Computed values

1. 1T-platinum ditelluride, +1% uniaxial strain parallel to [0001]: LDA density of states within about 0.2 eV of the Fermi level 0.428 states/eV per atom, mean Fermi velocity 5.553 10⁵ m/s
2. Be in P63/mmc, +1.6% biaxial strain in the (0001) plane: PBE density of states within about 0.2 eV of the Fermi level 0.069 states/eV per atom